Compound  Symmetry  measured  Functional  Remark  Formation energy [eV per atom]
indium gallium aluminum antimonide In2GaAlSb4  R3m  -  PBEsol+D3  -  -0.08
WVRh6 intermetallic  P-6m2  -  optB88-vdW  doubtful: it includes the strain energy of another functional's geometry  -0.33
In4P2NSb  Pmm2  -  SCAN  doubtful: it includes the strain energy of another functional's geometry  -0.11
stannite-type CZTSe  -  Cu2ZnSnSe4 (I-4): formation enthalpy -391.91 kJ/mol (298 K, calorimetry from elements)  r²SCAN  -  -0.47